Simulation summary

At the DFT-r2SCAN level, an O atom (bonded to 2 In, 1 Ga and 1 Zn; 2.76 Å from the defect) at interstitial H (charge +1; as a hydroxyl; nearest metals Zn at 2.3 Å, Ga at 2.4 Å, Zn at 2.4 Å, In at 2.6 Å and Zn at 2.7 Å) in a-InGaZnO4 obtained at a quenching rate of 3 K ps⁻¹ (remark: such values missed their lab check; a learned potential made the glass; the sign means little, as η is near 1) shows a C_Q(¹⁷O) of 1.88 MHz and a η (EFG) of 0.93.
At the r2SCAN+rVV10 level, the band of the Si-O stretch of OH bonded to Si (mixed with the motion of the slab's own bonds; bend of OH bonded to Si; the lower in wavenumber of 2 such; 3 modes per cell) at the reacting site after the step O-H* + HfCl4 → O-HfCl3* + HCl on SiO2 (amorphous, surface OH: 4.1 nm⁻²) (A_cell = 1.5 nm²) (remark: one small patch, and a learned potential made the glass; the product may have lower forms) shows an average length of the stretching bonds of 1.606 Å, a Cartesian interatomic force constant along the bond of 30.2 eV/Å² and a relative contribution of the named vibration to the band of 53 %.
According to DFT-PBEsol, a 6-atom iridium nucleus on the clean MgO(100) surface (before reaction with the surface) (remark: the same calculation in r2SCAN+rVV10 missed its lab check) has an energy of the heaped or upright form less the flat-lying form of -2.30 eV.
According to HSE06 ΔSCF on r2SCAN geometries, a Zn atom (neighbours O at 1.93, 1.94, 1.98 and 2.06 Å; nearest metal Ga at 3.06 Å; 2.32 Å from the defect) at interstitial H (charge +1; as a hydroxyl; nearest metals Zn at 2.3 Å, Ga at 2.4 Å, Zn at 2.6 Å, Zn at 2.8 Å and Ga at 3.1 Å) in amorphous Ga-Zn oxide (Ga:Zn = 2:1) (remark: not checked against measurements; a learned potential made the glass; without the cell's charged background, about 0.2 eV higher per unit of positive charge) has a Zn 2p core-level shift (CLS) from the mean Zn binding energy in the pristine film of 0.32 eV.
At the r2SCAN with semicore states level, an O atom (bonded to 3 Ga at 1.82 to 2.04 Å) in Ga2O3 in the amorphous state (melt-quench model no. 1, without defects) (remark: such values missed their lab check; a learned potential made the glass) shows a C_Q(¹⁷O) of 4.81 MHz.
At the DFT-r2SCAN level, an In atom (with a share of the trapped electrons; neighbours O at 2.20, 2.21, 2.24 and 2.25 Å; nearest metal In at 2.85 Å; 3.6 Å from the defect) at interstitial H (charge -1; as a hydroxyl; nearest metals Ga at 2.4 Å, In at 2.6 Å, In at 2.6 Å, In at 2.6 Å and In at 2.9 Å) in amorphous In-Ga-Zn oxide (In:Ga:Zn = 2:2:1) (remark: a learned potential made the glass; it may ionize in a larger cell; metals trap two of the electrons, and in HSE06 such forms are almost never as stable as charge +1) shows a s-electron gain inside the atomic sphere vs. the same atom with no defect of 0.11.
At the r2SCAN ΔSCF level, an Al atom (bonded to 5 O at 1.84 to 1.94 Å and 1 N at 2.11 Å; 2.0 Å into the amorphous Al2O3 from the electrode's outer plane) in a stack of amorphous Al2O3 capacitor with TiN(001) electrodes and 5.2 excess O atoms per nm² (remark: atoms' shifts narrowly missed their lab check; one small model of the interface; the stack has a lower, rebuilt form; the oxide's binding energies are probably too high) shows an Al 2p BE (vs. EF, calibrated to one measured line) of 74.39 eV.
According to LAK ΔSCF on r2SCAN geometries, a random atom in amorphous mixed oxide of indium, gallium and zinc in the atomic proportions 1:3:2 (defects: none) (remark: not checked against measurements; a learned potential made the glass) has a mean Zn 2p binding energy of the 6 sites bound to 5 O minus that of all Zn atoms in the defect-free film of 0.00 eV.
At the HSE06-D3(BJ)//r2SCAN+rVV10 level, the reaction SiH2Cl2(g) → SiHCl2* + H* (dissociative adsorption) at two neighbouring top atoms (bare Si and bare Si) on otherwise H-covered Si(111) (1.15 nm² cell) (remark: not checked against measurements) shows an adsorption energy before reaction (negative if bound) of -0.49 eV and an energy of reaction, from isolated reactants to product of -2.76 eV.
At the r2SCAN+rVV10 level, a surface Mo atom (bonded to O and 10 Mo, and to C of the adsorbate; 1.1 Å below the adsorbate-free surface's top heavy atom) beside intact adsorbed 3-hexyne on Mo(110), with half a layer of O in threefold hollows (2×1) (coverage 0.89 per nm²) (remark: a bond of the surface opens) shows a bond length d(Mo-O) of 2.05 Å, a smallest bond length d(Mo–Mo) of 2.66 Å, a longest Mo–Mo bond length of 3.25 Å and an interatomic distance of the Mo-C bond (substrate to adsorbate) of 2.17 Å.
At the r2SCAN+rVV10//rev-vdW-DF2 level, CO2 adsorbed on Si-terminated Mo5Si3(110) (remark: the same calculation in rev-vdW-DF2 missed its lab check) shows an adsorption energy (negative values indicate binding) of -0.72 eV and an energy of formation from H2O(g), CH4(g) and H2(g) of 1.61 eV.
According to optB88-vdW//rev-vdW-DF2, Pt(CH2)(CH3)(cod) adsorbed on Si-terminated PtSi(011) (axes b < a < c) (cod: 1,5-cyclooctadiene) (remark: the same calculation in rev-vdW-DF2 missed its lab check) has a ΔEf (vs. Pt(s), CH4(g), H2(g)) of 7.69 eV.
At the DFT-r2SCAN level, a monolayer of SnSe isostructural with SnS (at +4% strain along the zigzag axis with the other axis held, in a form with the cell's two metals shifted opposite ways, on the polar form's lattice) (remark: not checked against measurements) shows an energy referenced to the polar state of 84.51 meV per 4-atom cell.
According to r2SCAN+rVV10, the reaction Mo(NMe2)4 → C8H23MoN4* + H* (by C-H scission, on the surface's metal atoms; Mo(NMe2)4 = tetrakis(dimethylamido)molybdenum) at a full inhibitor layer of acetic acid (bound by AcOH → C2H3O2* + ½ H2; 5.6 per nm²) on pristine (100) surface of TiN (slab cell with a surface area of 1.78 nm²) (remark: not checked against measurements; from a constrained structure, not a true saddle) has a transition-state level, with the zero of energy at the separated reactants of 2.83 eV and an ETS(inhibited) − ETS(uninhibited), each at its best site of 5.80 eV.
At the r2SCAN+rVV10 level, a Cu adatom on bare InP(110) shows a shortest adatom–P bond length at the global-minimum site of 2.27 Å, a vertical adatom height in the most favourable adsorption site, referenced to the clean surface's outermost atom of -0.20 Å, a Bader charge at the most stable site of 0.16 e and an adatom local spin magnetic moment, magnitude, by Hirshfeld analysis at the energetically most favourable site of 0.20 μB.
At the ωB97X-D3(BJ) level, gaseous Ta(vinyl)F4⁻ (doublet, anion of: tetrafluoro(vinyl)tantalum) shows a θ_max(F–Ta–F) of 156 degrees.
At the RPBE//rev-vdW-DF2 level, AlF2I/NiAl(110) with mixed Al/Ni termination (remark: the same calculation in rev-vdW-DF2 missed its lab check on binding energies; a bond is so stretched that an adsorbate may be little more than its pieces) shows a free energy of adsorption with harmonic vibrational contributions at 200 °C and 10 Pa of 0.22 eV, a free energy of adsorption with harmonic vibrational contributions at 300 °C and 10 Pa of 0.48 eV and a free energy of adsorption with harmonic vibrational contributions at 400 °C and 10 Pa of 0.74 eV.
According to ωB97M-V//ωB97X-D3(BJ), the gas-phase dissociation GaH(NEtMe)⁻ → Ga(NEtMe) + H⁻ (remark: not checked against measurements) has an energy of dissociation at 0 K of 1.86 eV.
According to HSE06 on r2SCAN geometries, an In atom (bonded to 5 O and 1 H; to 5 O without the defect; 1.98 Å from the defect) at interstitial H (charge -1; as H on metal; nearest metals Ga at 1.7 Å, In at 2.0 Å, Ga at 3.3 Å, In at 3.3 Å and In at 3.4 Å) in amorphous oxide of In and Ga in the atomic ratio 1:1 (remark: such values missed their lab check, which had only other elements; a learned potential made the glass; usually not the lowest form at this charge) has a ¹¹⁵In quadrupole coupling C_Q (eQV_zz/h) of -222 MHz.
According to scalar-relativistic CCSD(T), an isolated pair of neutral Nb and Ru atoms (lowest electronic state found, spin-unrestricted) (remark: unlike r2SCAN's) has an excess of α over β electrons at an interatomic distance of 0.45 Å of 1 and an excess of α over β electrons at an interatomic distance of 0.5 Å of 1.
According to rev-vdW-DF2, SiBrCH3* → CH3* + SiBr* on the Si-terminated C49-TiSi2(021) surface (a < c < b) has a C-Si bond length in the transition state (breaking bond) of 2.13 Å, a transition-state imaginary-mode wavenumber with immobile slab atoms, sign dropped of 233 cm-1, a net Bader charge of the adsorbate at the transition state of -0.38 e and a ΔE_ZPE‡ for the forward reaction of -0.06 eV.
According to rev-vdW-DF2, the elementary step O2* → 2O* on Ru(0001) in the presence of 1.9 acac* per nm² (1.59 nm² cell, acac: acetylacetonate) (remark: not checked against measurements; an adsorbed state may be short-lived) has an energy change of the surface reaction, each species adsorbed on its own of -3.15 eV.
At the scalar-relativistic LDA level, a two-atom system of uncharged Na and Tl in free space (vs. Ecm, classical scattering on the repulsive part of V(r), lowest state found) (remark: not checked against measurements) shows a cross section for momentum transfer at an energy of 100 eV of 3.90 Å², a cross section for momentum transfer at an energy of 300 eV of 2.35 Å², a cross section for momentum transfer at an energy of 1000 eV of 1.20 Å² and a cross section for momentum transfer at an energy of 3000 eV of 0.597 Å².
At the TASK level, oxygen-vacancy–hydrogen complex near the amorphous SiO2/amorphous InGaZnO4 interface (model no. 2) (z = 1.7 Å into amorphous SiO2, with z = 0 at interface 1) (remark: one site in one model; a metastable level in HSE06; the passivant doesn't stay bonded at the defect; a nearby site is lower; a lower state of another sort isn't counted; includes a wider rearrangement of the stack; the same calculation in HSE06 missed its lab check) shows a trap energy ET − EV for the +2/+1 transition, with respect to the a-InGaZnO4 valence band of 1.19 eV.
According to r2SCAN ΔSCF, an Al atom (bonded to 12 Ti at 2.84 to 3.14 Å; 4.1 Å into the electrode from the electrode's outer plane) in a stack of Ti3AlC(001)/a-HfO2/Ti3AlC(001) stack (remark: atoms' shifts narrowly missed their lab check; one small model of the interface; the stack's own moments are left out; the frozen core made Al's shifts 12% off in test molecules) has an Al 2p CLS vs. mean BE inside the electrode of 0.00 eV.
According to DFT-HSE06, Hf2PbC (hafnium lead carbide) [P6_3/mmc] (remark: not checked against measurements) has a (ρ₀λ)_a, constant mean free path of 9.98 ×10⁻¹⁶ Ω m², a c-axis ρ₀λ figure of merit in the constant-mean-free-path approximation of 38.7 ×10⁻¹⁶ Ω m² and a direction-averaged ρ₀λ product (constant mean free path approximation) of 13.3 ×10⁻¹⁶ Ω m².
According to PBEsol + Boltzmann transport with electron-phonon scattering, PdSc [Pm-3m] (remark: the same calculation in r2SCAN missed its lab check) has an electron-phonon resistivity ρe-ph at T = 295 K of 11.6 μΩ·cm and a carrier mean free path of the electrons at 295 K, as the ρλ product over the electron-phonon resistivity of 6.57 nm.
According to transition-state theory on ωB97M(2)//PBE0-D3(BJ), the gas-phase reaction AlMe2(OiPr) + NH3 → AlMe2(NH2) + iPrOH (remark: not checked against measurements; the saddle lies below the separated products; the reactants first form a complex; the barrier from the reactants' complex may be much higher) has a log10(k_obs/s⁻¹) under pseudo-first-order conditions, 100 Pa co-reactant, 200 °C of 3.1, a log10(k_obs/s⁻¹) under pseudo-first-order conditions, 100 Pa co-reactant, 300 °C of 3.7 and a log10(k_obs/s⁻¹) under pseudo-first-order conditions, 100 Pa co-reactant, 400 °C of 3.5.
According to ωB97M-V/C-PCM//B3LYP-D4, the cleavage of the Si–O bond by aqueous OH⁻ in the SiF3-OSiH3 cluster model of SiO2 (associative pathway, 3 additional explicit waters, etchant concentration 1 mol/L) (remark: this method missed its lab check) has a ΔG(TS4) vs. separated reactants (Si–O cleavage, 25 °C) of -35.8 kJ/mol and a ΔGPC relative to isolated reactants (T = 25 °C) of -72.3 kJ/mol.
According to r2SCAN+rVV10, Mg-substituted polar orthorhombic HfO2 with Mg on 3.12% of cation sites and 1.56% of the O sites vacant to compensate it (Hf31MgO63 SQS (one configuration), (111) film strained biaxially by -2%, collective polarization reversal with role reversal of polar and spacer layers) has a volume per cation site (TS) of 33.03 Å3 and a calculated E_gap (at the transition state) of 4.54 eV.
According to B2GP-PLYP-D3(BJ)//ωB97X-D3(BJ), the gas-phase dissociative electron attachment e⁻ + C2F5CH=CH2 → C2F5 + C2H3⁻ (parent molecule: 3,3,4,4,4-pentafluoro-1-butene) (remark: not checked against measurements) has a thermochemical threshold Eth(0 K) of 3.88 eV.
According to HSE06 (relaxed in HSE06), H_i in a-In-Ga-Zn-O (In:Ga:Zn = 2:1:3) (remark: a learned potential made the glass; the activation energy is too high, to judge by measurements) has a standard deviation across samples of the long-range diffusion barrier starting from the lowest-energy site, charge +1 of 0.14 eV.